First-principles data

BaCd2(AsO4)2 (space group R-3) was studied in r2SCAN shifted to the HSE06 gap, where its no(589 nm) equals 1.87 and its nc(589 nm) equals 1.88.
K2PdBi2 (space group Cmcm) was studied in r2SCAN+rVV10 shifted to the HSE06 gap, where its refractive index for 589 nm light polarised parallel to the a-axis equals 2.78, its refractive index n along [010] at λ = 589 nm equals 2.89 and its nc(589 nm) equals 3.19.